Compound  Space group  Method  Result
monoclinic Bi₂In₅  C2/m  r2SCAN+rVV10  formation energy from the elements 0.04 eV/atom
monoclinic Bi₂Cs₃S₆Sc  C2/m  r2SCAN+rVV10 shifted to the HSE06 gap  refractive index n for 589 nm light polarised normal to (001) 2.62; na(589 nm) 2.98; refractive index along the b axis at 589 nm 2.98
cubic Ga₅MgO₈  F4̄3m  DFT (r2SCAN)  reflectance trough wavelength 520 nm; dip reflectivity R_dip 2 %
orthorhombic AlGaS₅Sr₂  Cmc2₁  DFT (r2SCAN)  valence-band separation Ev1 − Ev2 0.00 eV
LaNiAs2  I-4m2  DFT (r2SCAN)  resistivity × MFP, worst axis 18.0 ×10⁻¹⁶ Ω m²
C4H16Ga2MnN4S4  C2/c  r2SCAN+rVV10  Pugh's ratio B/G 1.94; vl 4.16 km/s; transverse wave speed cT 2.30 km/s; Debye-averaged speed of sound 2.56 km/s; characteristic Debye temperature Θ 348 K; minimum lattice thermal conductivity 1.0 W/m-K
triclinic C₁₅H₁₃BrO₄  P1̄  r2SCAN+rVV10  energy above the hull (EAH) 230 meV/atom; atomisation energy per atom 5.05 eV/atom; ρ 1.77 g/cm^3
tetragonal AcCa₂NSn  P4/mmm  hybrid DFT (HSE06)  calculated band gap including spin-orbit coupling 0.00 eV